{"compound": "SbP4O12", "space_group": "P-1", "method": "r2SCAN+rVV10", "K0 [GPa]": 37}
{"compound": "GaSr4KAs2Te3", "space_group": "P21/c", "method": "r2SCAN+rVV10", "net magnetic moment μ [μ_B/atom]": 0.00}
{"compound": "Pd5S2", "space_group": "C2/c", "method": "RPBE", "remark": "on (100)", "double-layer capacitance (RPBE) [μF/cm²]": 13.2, "RPBE potential of zero charge U_PZC [V]": 0.37}
{"compound": "fluorite CaF2", "system": "(110)-oriented surface", "method": "DFT (r2SCAN)", "surface energy [J/m2]": 0.66, "lab value": "CaF2 (Fm-3m): surface energy 0.45 J/m² (298 K)"}